First-principles data

Formula, Theory, Remark, Bond dissociation energy at 0 K [eV]
vapor-phase BBr2(SH) splitting into neutral BBr2 and SH fragments, PBE0-D3(BJ)//ωB97X-D3(BJ), not checked against measurements, 4.40